DFT results

Compound & Space group & System & Theory & Calculated band gap [eV] \\
\hline
Ir$_2$BaB$_2$ & I4/mmm & - & HSEsol & 0.00 \\
TiTa4W5 & P4/mmm & (101) surface, 9.4 Å film & hybrid DFT (HSE06) & 0.00 \\